## SrMg2In3Pd2 in Cm
optB88-vdW results
remark: doubtful: it includes the strain energy of another functional's geometry
SrMg5Pd2–SrIn5Pd2 mixing energy (Immm endmembers as reference): -70.03 meV/atom

## NaCaAsO4 in I-4
DFT-PBEsol results
average electron effective mass: 0.53 m0